| Crystal | Space group | Case | Theory | Remark | Result |
|---|---|---|---|---|---|
| orthorhombic BaAl2S2Se2 | Cccm, orthorhombic | neutral lithium interstitial (Li_i), 42 atoms per supercell | PBEsol | doubtful: the moment doesn't fit the electron count, so bands are partly filled on this k-mesh | total magnetic moment per cell 0.516 μB; highest spin magnetic moment among all atomic sites 0.048 μB |
| KIO2F2 | Pca21 | Ge substituting for I, 1 in 4 | LDA | - | total magnetic moment per cell 1 μB; highest spin magnetic moment among all atomic sites 0.324 μB |
| CrPd14Ga | P4/mmm | neutral Pd vacancy (site 2 of 5), 32-atom cell | v2-sregTM | doubtful | total magnetic moment per cell 6.675 μB |
| corundum-type indium oxide | R-3c, rhombohedral | gold-on-indium substitution (AuIn), site fraction 1/12 | PBEsol | - | total magnetic moment per cell 1.96 μB; highest spin magnetic moment among all atomic sites 0.809 μB |
| monoclinic magnesium manganese chloride MgMn2Cl6 | C2/m, monoclinic | neutral missing chlorine atom (VCl) (next to 3 Mn), 36 atoms per supercell | BEEF-vdW | not the ground state | total magnetic moment per cell 39 μB; highest spin magnetic moment among all atomic sites 4.488 μB |
| tetragonal barium lanthanum palladium oxide BaLa2PdO5 | P4/mbm, tetragonal | phosphorus-on-oxygen substitution (PO) (6-fold site), site fraction 1/20 | r2SCAN | - | total magnetic moment per cell 1 μB; highest spin magnetic moment among all atomic sites 0.305 μB |
| rhombohedral BiFeO3 | R3c | Te substituting for Fe, 1 in 8 | r2SCAN | - | total magnetic moment per cell 4 μB; highest spin magnetic moment among all atomic sites 3.858 μB |
| tetragonal silver aluminum selenide | P-4m2, tetragonal | neutral antisite silver on the selenium sublattice (AgSe), 32 atoms per supercell | optB86b-vdW | doubtful: the moment doesn't fit the electron count, so bands are partly filled on this k-mesh | total magnetic moment per cell 0.852 μB; highest spin magnetic moment among all atomic sites 0.089 μB |
| HfV2O7 | Pa-3 | Lu substituting for Hf, 1 in 4 | r²SCAN+D3(BJ)-ATM | - | total magnetic moment per cell 1 μB; highest spin magnetic moment among all atomic sites 0.062 μB |
| Rh12CoNi3 | P4/mmm | Ir substituting for Rh (site 1 of 5), 8.33% Ir | vdW-DF | doubtful | total magnetic moment per cell 7.562 μB |
| MgTa2O6 | P42/mnm | Sc substituting for Ta, 1 in 8 | LDA | doubtful: the moment doesn't fit the electron count, so bands are partly filled on this k-mesh | total magnetic moment per cell 0.671 μB; highest spin magnetic moment among all atomic sites 0.099 μB |
| hexagonal intermetallic Ru3Rh | P-6m2, hexagonal | cobalt-on-rhodium substitution (CoRh) (site 2 of 2), 11.1% Co-doped | r2SCAN | doubtful | total magnetic moment per cell 1.448 μB |